formula, symmetry, system, functional, remark, result
monoclinic ScInS3, "P21/m, #11", uniaxial [010] strain of +1.5%, PET-OMat-S+D3(BJ) (machine-learned potential), without LO-TO splitting, highest-frequency Γ mode without LO–TO splitting 361 1/cm
monoclinic KNaAg2C4N4, "P2/m, #10", -, hybrid DFT (HSE06), -, calculated band gap 4.2 eV
orthorhombic Hf2Zr2CN3, "Cmmm, #65", -, hybrid DFT (HSE06), -, density of electronic states g(E) within roughly 0.2 eV on either side of the Fermi level 0.236 states/eV per atom
orthorhombic Ti2TaSi3, "Pmmm, #47", -, DFT (r2SCAN), -, cell volume per atom 15 Å^3/atom